{"formula": "NbRh", "sg": "P2/m, No. 10", "xc": "BEEF-vdW", "average DOS within approximately ±0.4 eV of the Fermi level [states/eV per atom]": 0.981}
{"formula": "face-centered cubic Pd", "case": "Ca_Pd, 1 in 27", "xc": "HSE06", "average DOS within approximately ±0.4 eV of the Fermi level [states/eV per atom]": 1.209}
{"formula": "CaMg3Al8", "sg": "P3m1, No. 156", "case": "neutral V_Al (site 3 of 4), 36-atom cell", "xc": "HSE06", "average DOS within approximately ±0.4 eV of the Fermi level [states/eV per atom]": 0.385}
{"formula": "AlBNSb", "sg": "P3m1, No. 156", "xc": "r2SCAN", "average DOS within approximately ±0.4 eV of the Fermi level [states/eV per atom]": 0.083}